Calculated properties

According to BEEF-vdW, a neutral missing Mn atom (v_Mn) in MnPd2Ga (No. 123) (supercell size: 32 atoms, reference: pure elements) (remark: doubtful: it includes the strain energy of another functional's geometry) has a formation energy of 0.13 eV.

According to HSE, Ge substituting for Si (site 1 of 2) in SiO2 (Ibam) (1 in 18) has a calculated widest gap near the Fermi level of 7.393 eV and a calculated gap between filled and empty levels of 7.393 eV. In experiments on undoped SiO2 (amorphous, fused silica), the band gap is 9.0 eV (298 K).

According to HSE, the (110) facet of La3CuO6 (No. 10) (d_slab = 6.3 Å) has an electron affinity of 3.49 eV.

At the GGA-PBEsol level, TaNb3S10 (No. 1) shows an energy of mixing from Ta2S5 and Nb2S5 in the C2/c structure of -0.293 meV/atom.

At the SOGGA level, the (100) surface of VRh2Ga (I4/mmm) (3.9 Å film) shows a calculated band gap of 0.00 eV.

According to HSE, Mg14GaSn (P4/mmm) has a density of states within about 0.4 eV of the Fermi level of 0.353 states/eV per atom.

At the GAM level, Zn incorporated on the Mg sublattice (Zn_Mg) in MgCu5 (No. 216) (1/4 substitution) shows a substitution energy of 0.23 eV.

According to GGA-PBEsol, Ca incorporated on the Ba sublattice (Ca_Ba) in BaAg2Sb2 (No. 67) (1/6 substitution) has a density of states within about 0.4 eV of the Fermi level of 0.286 states/eV per atom.